Computed values

A neutral Pb atom on Ge's site in hydrogen-covered germanium (111) surface (1.25 nm² simulation cell) was studied in RPBE//r²SCAN+rVV10 (remark: r2SCAN+rVV10 missed its lab check), where its surface segregation energy relative to the eighth atomic layer (negative when favoured) equals 0.16 eV, its ΔE_seg from layer 8 to layer 2 (negative values favour segregation) equals -0.03 eV, its segregation energy from layer 8 to layer 3, negative if favorable equals -0.07 eV and its ΔE_seg from layer 8 to layer 4 (negative values favour segregation) equals -0.02 eV.